Computed values

1. Mg5Y3 (space group Cmmm, #65), Ca-on-Mg substitution (site 3 of 3), 1-in-20 replacement: HSE06 substitution energy 0.90 eV